Computed values

With MACE-MPA-0 (machine-learned potential), we obtain for Mg3S2Se in I-4m2 (remark: without LO-TO splitting) a highest optical phonon frequency at Γ of 335 cm^-1.

Calculations on W3SnS8 in P-6m2 with PBE+D3(BJ) yield a heat of formation of -0.68 eV per atom.

Calculations on TiNbRu4Al2 in R-3m (-0.5% biaxial strain in the (0001) plane) with PET-OMat-S (machine-learned potential) yield a V/N of 14.4 Å³ per atom.

Calculations on AuSbMo2O8 in P2 with PBEsol yield a mh* (harmonic average over directions) of 1.244 m_0.

Calculations on Al3In2N3Sb2 in Cm with PBE yield a heat of formation of -0.12 eV per atom.

Calculations on B1 vanadium monocarbide with PET-MAD-S 1.6 (machine-learned potential) yield a heat of formation of -0.58 eV per atom. As measured, it has a formation enthalpy of -24.1 kcal/mol (cubic face-centered).

With PBE+D4, we obtain for K3SbS4 in I-43m a heat of formation of -0.93 eV per atom.

Calculations on MgZn4S4Se in R3m with PBEsol (remark: without LO-TO splitting) yield a highest optical phonon frequency at Γ of 387 cm^-1.

Calculations on Cr3Fe3Ge2 in P-6m2 with MACE-MPA-0 (machine-learned potential) yield a heat of formation of -0.01 eV per atom.

Calculations on alpha-copper indium diselenide with PET-OMat-S+D3(BJ) (machine-learned potential) yield a lowest q = 0 optical phonon frequency ν_opt (minus sign if imaginary) of 48.29 cm^-1.

Calculations on L10 PtZn in P4/mmm (-3.6% biaxial strain in the (001) plane) with PBE (remark: without LO-TO splitting) yield a highest optical phonon frequency at Γ of 201 cm^-1.

Calculations on monoclinic GaAlO3 in C2/m with PBEsol yield a V/N of 9.9 Å³ per atom.